With r2SCAN on HSE06 geometries, we obtain for a pair made of an interstitial H atom and substitutional Ga on the Mg site in periclase (magnesium oxide) (charge -1, spin 1/2, about C3v symmetry, nucleus: Mg with 6 O at 2.01 to 2.12 Å, 4.29 Å from the atom with the most spin, mean of 3 alike) (remark: this charge is never the stable one) a ²⁵Mg NQCC of -4.92 MHz and a local spin population from Voronoi analysis of 0.010 electrons.